According to r2SCAN, ZrO2:Ti (12.5 cat%) in the monoclinic P21/c phase (epitaxial constraint: polar phase (111), biaxial strain -2%, orientation of lowest energy for this phase, 1 SQS, Zr28Ti4O64) (remark: not checked against measurements; the monoclinic phase is strongly distorted) has a pseudocubic short-axis length of 5.051 Å, a length of the middle pseudocubic axis of 5.148 Å and a max(a_pc, b_pc, c_pc) of 5.369 Å.
According to PBEsol, charge-compensated Mg-doped tetragonal Hf0.5Zr0.5O2 (P42/nmc) with Mg on 3.12% of cation sites and vacancies on 1.56% of O sites (epitaxial constraint: polar phase (001), biaxial strain -1%, orientation of lowest energy for this phase, 1 SQS, Zr16Hf15MgO63) (remark: not checked against measurements) has a pseudocubic short-axis length of 4.983 Å, a length of the middle pseudocubic axis of 5.074 Å and a max(a_pc, b_pc, c_pc) of 5.181 Å.